DFT results

[r²SCAN] CuRu5Si4 (space group P4/mmm, tetragonal): abs. cross section per particle volume (small sphere in water, 400–700 nm) = 14 μm²/μm³, abs. cross section per particle volume (small sphere in water, 700–1350 nm) = 6.7 μm²/μm³
[r²SCAN] ZnRbFr2F6 (space group Fm-3m, cubic): abs. cross section per particle volume (small sphere in water, 400–700 nm) = 9.3 μm²/μm³, abs. cross section per particle volume (small sphere in water, 700–1350 nm) = 3.1 μm²/μm³